{"compound": "Ca1 Ru1 Sb2", "space_group": "P4/nmm, tetragonal", "method": "r²SCAN", "mass density [g/cm³]": 6.55}
{"compound": "Al6 Pd1 Rh5", "space_group": "Immm, orthorhombic", "method": "r²SCAN", "remark": "elastically unstable", "mass density [g/cm³]": 8.09}
{"compound": "elpasolite Rb2KHoF6", "space_group": "Fm-3m, cubic", "method": "r²SCAN", "mass density [g/cm³]": 4.05}
{"compound": "Co3 Fe1 Y2", "space_group": "P63/mmc, hexagonal", "method": "r²SCAN", "mass density [g/cm³]": 7.13}
{"compound": "Ag1 Ca2 Ge1", "space_group": "Fm-3m, cubic", "method": "r²SCAN", "remark": "elastically unstable", "mass density [g/cm³]": 4.52}
{"compound": "Fe1 Ir5 Nb2", "space_group": "Amm2, orthorhombic", "method": "r²SCAN", "mass density [g/cm³]": 17}
{"compound": "Hg4Te3S", "space_group": "P-4m2", "method": "r2SCAN+rVV10", "mass density [g/cm³]": 7.82}
{"compound": "Cu1 La1 Pd1 Sb2", "space_group": "P4/nmm, tetragonal", "method": "r²SCAN", "mass density [g/cm³]": 8.18}
{"compound": "O2 S3 Sb3", "space_group": "I4/mmm, tetragonal", "method": "r2SCAN+rVV10", "mass density [g/cm³]": 5.42}
{"compound": "Ni8GaB2", "space_group": "C2/m", "method": "r²SCAN", "mass density [g/cm³]": 8.49, "bulk modulus −V(∂P/∂V) [GPa]": 221}
{"compound": "Ag4 Bi3 In1 Sr2", "space_group": "P-4m2, tetragonal", "method": "r2SCAN+rVV10", "mass density [g/cm³]": 8.33}
{"compound": "La3 P4 Pd7", "space_group": "C2/m, monoclinic", "method": "r²SCAN", "mass density [g/cm³]": 8.20}
{"compound": "Ag2 As1 In1 Te4", "space_group": "I-4, tetragonal", "method": "r2SCAN+rVV10", "remark": "elastically unstable", "mass density [g/cm³]": 5.70}
{"compound": "Cr1 O2 Sb2 Se3", "space_group": "I4/mmm, tetragonal", "method": "r²SCAN", "mass density [g/cm³]": 6.54}
{"compound": "Cr1 La1 O6 Ta1", "space_group": "P-31c, trigonal", "method": "r2SCAN+U", "mass density [g/cm³]": 6.52}
{"compound": "Ba2CaReO6", "space_group": "P-1", "method": "r²SCAN", "mass density [g/cm³]": 6.75}